First-principles data

According to r²SCAN, La3Ge7 (Cmmm, no. 65) has a lightness in the CIE L*a*b* color space of 80, a colour parameter a* of 4, a color parameter b* of 3 and a CIELAB chroma C* of 5.
At the r²SCAN level, ZnGe2As3 (Cc, no. 9) shows a ρλ product along the least favorable axis of 60.7 ×10⁻¹⁶ Ω m².
At the r²SCAN level, Ca2PtZn5 (Cmcm, no. 63) shows a Drude plasma frequency of 4.23 eV, a root mean square (RMS) electron velocity on the Fermi surface of 5.46 ×10⁵ m/s, a resistivity–mean free path product (ρλ) of 16.3 ×10⁻¹⁶ Ω m², a plasma frequency along the direction where it is lowest of 3.79 eV, a largest intraband plasma frequency of 4.61 eV and a product of resistivity and electron mean free path along the most favourable axis of 13.6 ×10⁻¹⁶ Ω m².
At the r²SCAN level, Y4HfAs5 (I4/m, no. 87) shows a number of electrons in occupied 4d states per Y atom of 2.0, a number of electrons in occupied 5d states per Hf atom of 2.8, a number of electrons in occupied 4s states per As atom of 1.5, a normalized first moment of the occupied As 4s projected density of states about EF of -11.18 eV, a number of electrons in occupied 4p states per As atom of 3.9 and a normalized first moment of the occupied As 4p projected density of states about EF of -3.13 eV.